First-principles data

Q: What does r2SCAN+rVV10 give for C1 Ga1 Mo1 Ti1 in P-3m1 (lattice parameters set to MoCrGaC values)?
A: The density of states within about 0.2 eV of the Fermi level is 0.286 states/eV per atom.

Task: estimate the DFT-LDA result for W2CoPtNi2 in P4mm.
Answer: lowest optical phonon at the zone centre (negative if imaginary) 82.47 cm⁻¹